formula  symmetry  system  method  remark  result
SiH2(NHtBu)2 adsorbed on fluorinated rutile SnO2(110), with 4.7 terminal F and 4.7 bridging F per nm²  -  coverage 0.58 per nm², reacted: its Si on 1 F, rearranged, and in the adsorbate 1 Si-H bond opened and 1 N-H bond formed  r²SCAN+rVV10  not checked against measurements; electrons probably enter the slab's conduction band, so it's sensitive to the cell and method; depends on the slab's thickness; other products may be lower  reactive chemisorption energy, gas-phase reference (negative = exothermic) -3.58 eV
F/O/Ir(111) with θ_O = 0.25 ML (fcc, 2×2) and 7.9 F nm⁻²  -  periodic surface cell, 1.02 nm² in area  RPBE//r²SCAN+rVV10  a rebuilt layer, which a real surface needn't reach; r2SCAN+rVV10 missed its lab check on level shifts  surface work function 7.53 eV; change in work function from the unmodified surface 2.10 eV
low quartz (SiO$_2$)  -  K interstitial next to a C-for-O substitution, spin state with total moment 0 μB for defect charge +3 and 1 μB for defect charge +2  HISS  it has rearranged away from the named sites; the same atoms are lower as another defect; the pair isn't bound at some charges; an unsure charge correction; such values missed their lab check  ΔE$_{rel}$ at q = +3, initial geometry q = +2 2.12 eV; ΔE$_{rel}$ at q = +2, initial geometry q = +3 2.42 eV
rutile GeO$_2$  -  Cu-for-Ge substitution, charge -2, spin 1/2, about C2h symmetry, nucleus: Ge with 6 O at 1.83 to 1.96 Å, 3.38 Å from the atom with the most spin, mean of 2 alike  PBEsol on HSE06 geometries  -  net unpaired spin inside the atomic Voronoi polyhedron 0.002 electrons
AlN(0001) surface with NH$_2$ on 75 % of the outermost Al atoms and NH$_3$ on the remaining 25 %  -  recoil ejection of Al(NH3) from the surface, single trajectory, 23.66 eV kick to the whole Al(NH$_3$) group along the outward normal (3 Al-N surface bonds, Al 2.54 Å below the topmost atom), 1.00 nm² cell at 0 K, fragment taken as the kicked atoms with the ligands they carried, less any lost on the way  r²SCAN molecular dynamics  -  retarding force on the leaving fragment at 44.68 fs 0.76 eV/Å; retarding force on the leaving fragment at 52.27 fs 1.05 eV/Å; retarding force on the leaving fragment at 60.22 fs 1.30 eV/Å; retarding force on the leaving fragment at 88.57 fs 0.96 eV/Å; retarding force on the leaving fragment at 105.07 fs 0.48 eV/Å
amorphous In-Ga-Zn-O (In:Ga:Zn = 1:4:1)  -  O atom (bonded to 1 In and 2 Ga; 2.99 Å from the defect) at an O vacancy (charge 0; the missing O was bonded to 1 In, 1 Ga and 1 Zn; nearest metals Ga at 1.5 Å, In at 1.6 Å, Zn at 2.2 Å, Ga at 3.3 Å and Ga at 3.6 Å)  r2SCAN  such values missed their lab check; a learned potential made the glass  ¹⁷O quadrupole coupling C_Q (eQV_zz/h) 5.42 MHz; quadrupolar asymmetry 0.27
alpha-Ge  -  As–vacancy pair (E center), at the measured lattice, charge -2, spin 1/2, about Cs symmetry, nucleus: Ge with 4 Ge at 2.45 to 2.49 Å, 4.32 Å from the atom with the most spin, mean of 2 alike  PBEsol on HSE06 geometries  probably depends on the cell's size; sensitive to the k-mesh  net unpaired spin inside the atomic Voronoi polyhedron 0.030 electrons
MgO  Fm-3m  Ti on Mg's site next to a vacancy of Mg, charge -1, spin 1/2, about Cs symmetry, nucleus: Ti with 6 O at 1.95 to 2.17 Å, part of the defect and with the most spin  PBEsol on HSE06 geometries  -  net unpaired spin inside the atomic Voronoi polyhedron 0.855 electrons
gas-phase electron-impact dissociative ionization e + YCl$_2$(NiPr$_2$) → YCl$_2$⁺ + NiPr$_2$ + 2e  -  -  B2GP-PLYP-D3(BJ)//ωB97X-D3(BJ)  not checked against measurements  reaction threshold energy from thermochemistry at 0 K 10.62 eV
bare InAs(110)  -  etch step *InF2 + F2(g) → *InF2-F + F (on 1 As and 1 In) (F2 splitting its F-F bond; once the site has reacted with 2 F2), 1.57 nm² cell  RPBE//r²SCAN+rVV10  not checked against measurements  ΔE$_{ads}$ before reaction (negative if bound) 0.03 eV; reaction energy referenced to the separated reactants -4.50 eV
HiPr-amd adsorbed on Al-terminated NiAl(100)  -  HiPr-amd: N,N'-diisopropylacetamidine  rev-vdW-DF2  -  shortest C–Al bond length between adsorbate and surface 2.15 Å; shortest N–Al bond length between adsorbate and surface 1.99 Å; maximum C–C bond distance in the adsorbate 1.53 Å; length of the longest C-N bond within the adsorbed species 1.56 Å
cubic BN  F$\bar{4}$3m  Mg-for-B substitution, charge 0, spin 1/2, about C3v symmetry, nucleus: N with 4 B at 1.56 Å, 4.85 Å from the atom with the most spin, mean of 3 alike  PBEsol on HSE06 geometries  -  a$_{iso}$(¹⁴N) 0.53 MHz; nitrogen-14 anisotropic hyperfine parameter (A∥ − a)/2 0.81 MHz; e²Qq/h (¹⁴N) 0.07 MHz; net unpaired spin inside the atomic Voronoi polyhedron 0.012 electrons